## β-gallium oxide, complex of O-site S and O-site C, charge +1, spin 1/2, on the O site with 3 Ga at a mean 1.91 Å and the O site with 3 Ga at a mean 1.91 Å, about C1 symmetry, nucleus: S with 1 C at 1.75 Å and 2 Ga at 2.23 to 2.35 Å, part of the defect, 1.75 Å from the atom with the most spin
DD-PBE0 on HSE06 geometries results
remark: this charge is never the stable one; the isotropic part lacks core polarization
isotropic ³³S hyperfine constant: -1.72 MHz
anisotropic ³³S hyperfine parameter b (A∥ = a + 2b): 11.1 MHz

## low quartz (silica), complex of O-site S and O-site C, charge +1, spin 1/2, about C1 symmetry, nucleus: S with 1 C at 1.76 Å and 2 Si at 2.18 to 2.27 Å, part of the defect, 1.76 Å from the atom with the most spin
PBEsol on HSE06 geometries results
remark: the isotropic part lacks core polarization
isotropic ³³S hyperfine constant: 35.8 MHz
anisotropic ³³S hyperfine parameter b (A∥ = a + 2b): 10.7 MHz

## wurtzite aluminum nitride, complex of N-site S and N-site C, charge +1, spin 1/2, about Cs symmetry, nucleus: S with 4 Al at 2.21 to 2.30 Å, part of the defect, 2.96 Å from the atom with the most spin
r2SCAN on HSE06 geometries results
remark: the isotropic part lacks core polarization
isotropic ³³S hyperfine constant: 33.2 MHz
anisotropic ³³S hyperfine parameter b (A∥ = a + 2b): 7.91 MHz

## zinc-blende GaAs in F-43m, Ga on As's site next to S on As's site, charge 0, spin 1/2, about C1 symmetry, nucleus: S with 4 Ga at 2.43 to 2.52 Å, part of the defect, 4.06 Å from the atom with the most spin
DFT-HSE06 results
remark: sensitive to the k-mesh; the isotropic part lacks core polarization
isotropic ³³S hyperfine constant: -1.47 MHz
anisotropic ³³S hyperfine parameter b (A∥ = a + 2b): 0.17 MHz

## zincite (zinc oxide), complex of a Zn vacancy and O-site S, charge +1, spin 1/2, about C1 symmetry, nucleus: S with 1 O at 1.63 Å and 2 Zn at 2.42 to 2.69 Å, part of the defect and with the most spin
DD-PBE0 on HSE06 geometries results
remark: the isotropic part lacks core polarization
isotropic ³³S hyperfine constant: 97.8 MHz
anisotropic ³³S hyperfine parameter b (A∥ = a + 2b): 50.9 MHz

## wurtzite gallium nitride, complex of N-site S and Ga-site Mn, charge +1, spin 2, about Cs symmetry, nucleus: S with 3 Ga at 2.24 to 2.26 Å and 1 Mn at 2.34 Å, part of the defect, 2.34 Å from the atom with the most spin
r2SCAN on HSE06 geometries results
remark: the isotropic part lacks core polarization
isotropic ³³S hyperfine constant: 13.5 MHz
anisotropic ³³S hyperfine parameter b (A∥ = a + 2b): 1.30 MHz

## m-hafnium oxide, complex of Hf-site W and O-site S, charge +1, spin 1/2, on the O site with 4 Hf at a mean 2.20 Å, about C1 symmetry, nucleus: S with 1 W at 2.27 Å and 3 Hf at 2.44 to 2.50 Å, part of the defect, 2.27 Å from the atom with the most spin
DFT-HSE06 results
remark: the isotropic part lacks core polarization
isotropic ³³S hyperfine constant: -7.57 MHz
anisotropic ³³S hyperfine parameter b (A∥ = a + 2b): 2.91 MHz